Computed values

Ti4NiCu (space group P4/mmm), Co substituting for Ni, 1 in 4
functional: MACE-MPA-0 (machine-learned potential)
substitution energy E_sub: 0.10 eV